First-principles data

Task: estimate the PBEsol result for wurtzite Ga$_{0.75}$Sc$_{0.25}$N with 16.7% La on the cation sublattice (stress-free, one quasi-random Ga28Sc12La8N48 cell) (remark: not checked against measurements).
Answer: thickness-extensional coupling factor squared, k_t² 8.8 %